DFT results

CaLaGaGe [Amm2], in the unit cell of CaLaGaSi by PET-OMat-S (machine-learned potential) => shear modulus (Hill average) 30.47 GPa, Young's modulus (Hill average) 77.20 GPa, Poisson's ratio (Hill average) 0.267, longitudinal speed of sound in a polycrystal 4.334 km/s, transverse speed of sound in a polycrystal 2.445 km/s, elastic Debye temperature 272.7 K
MgP2 [Cmce] by hybrid DFT (HSE06) => calculated smallest direct gap 1.366 eV